First-principles data

| formula | space group | functional | remark | formation enthalpy [eV atom⁻¹] |
|---|---|---|---|---|
| orthorhombic Ga3AlP3N | Pmm2 | HSE06 hybrid DFT | - | -0.50 |
| Ti2V2CN | Imm2 | DFT-LDA | - | -0.99 |
| Ba2CrNbSO5 | I4mm | WC | not the ground state; doubtful: it includes the strain energy of another functional's geometry | -2.57 |
| Mg2AuIn | Fm-3m | r2SCAN meta-GGA | - | -0.32 |
| AcAg2BS4 | I222 | HSE06 hybrid DFT | doubtful | -1.00 |
| monoclinic MgPb2SnTe3S | Pm | PET-OMat-S (machine-learned potential) | - | -0.52 |
| hexagonal YZrCu2Sn2 | P-6m2 | SOGGA11 | - | -0.64 |
| K2CdThS4 | P2/m | HSE06 hybrid DFT | doubtful: it includes the strain energy of another functional's geometry | -1.53 |
| SrAg3Si2 | P6/mmm | SevenNet-0 (machine-learned potential) | - | -0.11 |
| B19 NbPt | - | r2SCAN meta-GGA | - | -0.69 |
| SrIn2O4 | P21 | DFT (PBEsol) | - | -1.89 |
| monoclinic NaAgGa2S2Te2 | C2 | MACE-MPA-0+D3(BJ) (machine-learned potential) | - | -0.57 |
| cubic YTiPtPd | F-43m | MACE-MPA-0 (machine-learned potential) | - | -0.74 |
| tetragonal ordered GaP0.4As0.6 | I-4m2 | r²SCAN-L | - | -0.44 |
| monoclinic TiTa4Mo | C2/m | PET-OMat-S (machine-learned potential) | - | -0.04 |
| trigonal Ga3AlN2As2 | P3m1 | PET-OMat-S (machine-learned potential) | - | -0.21 |
| In2Ga4AsP3BiSb | C2 | HSE06 hybrid DFT | - | -0.26 |
| monoclinic Y2InSbTe6 | Cm | r²SCAN+D3(BJ) | - | -0.94 |
| orthorhombic TaNbAu3 | Cmcm | r²SCAN+D3(BJ) | - | -0.11 |
| tetragonal ordered Cd0.5Mg0.5S | P4/mmm | RPA@r²SCAN | - | -1.28 |
| hexagonal NbPdGe | P6_3mc | optB86b-vdW | - | -0.38 |
| Zr3TeSe2 | R32 | DFT (PBEsol) | - | -1.27 |
| tetragonal Ca2HgNBi | P4/mmm | DFT (PBEsol) | - | -0.62 |
| MgZnGeO4 | Imma | r²SCAN+D3(BJ) | doubtful: it includes the strain energy of another functional's geometry | -2.19 |